With Stillinger-Weber (force field), we obtain for Hg2ZnTe3 (Cc, no. 9) an elastic Debye temperature of 155.6 K. With DFT-PBE, we obtain for HfWN2 (P-6m2) an elastic Debye temperature of 536.8 K.